Simulation summary

compound, space group, case, theory, cell volume per atom [Å³ per atom]
Sc4S3, Cmmm, -1.5% biaxial strain in the (001) plane, DFT (PBEsol), 18.2